{"compound": "pristine AlAs(001) c(4×4)β", "system": "neutral In atom on Al's site, 1.28 nm² surface cell", "method": "rev-vdW-DF2//r2SCAN+rVV10", "remark": "r2SCAN+rVV10 missed its lab check", "third-layer segregation energy relative to the ninth atomic layer (negative if favorable) [eV]": -0.23, "ΔE(9→5) for segregation between atomic layers (negative if favourable) [eV]": -0.04, "segregation energy from the ninth to the seventh atomic layer (negative if favourable) [eV]": -0.04}